First-principles data

| Crystal | System | Theory | Remark | Stable charge across the gap of GaAs [e] |
|---|---|---|---|---|
| ordinary As-As bond with an additional fluorine atom close to the interface between an Al<sub>2</sub>O<sub>3</sub> overlayer and As-terminated GaAs(001) | depth 1.0 Å in the GaAs, upper As-terminated (001) face against Al<sub>2</sub>O<sub>3</sub>, interface 1 | DFT-HSE06 | one site in one model; shallow levels aren't counted; the passivant doesn't stay bonded at the defect; the defect moves or rebonds away from this site; includes a wider rearrangement of the stack | -1 |